Simulation summary

crystal & space group & system & method & result \\
\hline
orthorhombic Co1 Ge3 Sc3 & Pnma, #62 & - & DFT (PBE) & ΔE_f -0.75 eV/atom \\
trigonal Mo1 S1 Se1 & P-3m1, #164 & - & PBE+D3(BJ) & C33 63.97 GPa; C44 20.68 GPa; ν (Hill average) 0.206 \\
orthorhombic Al1 As1 In3 Sb3 & Pmmm, #47 & [100] axis strained uniaxially by +0.8% & DFT (PBE) & computed band gap 0.00 eV \\
In2Au2O3S3 & C2 & +1% biaxial strain in the (100) plane & SevenNet-0 (machine-learned potential) & energy difference ΔE with respect to the unstrained lattice 0.470 meV/atom; avg. in-plane stress (+ = tension) 0.381 GPa \\